Computed values

Within DD-RSH-CAM, Se vacancy in Ag2HgGeSe3S (space group Cm) (site 2a at 0.68 0 0.22) (remark: further charges may be stable) is found to have a transition level (2+/0) above Ev of 0.58 eV and a transition level (2+/0) below Ec of 0.48 eV.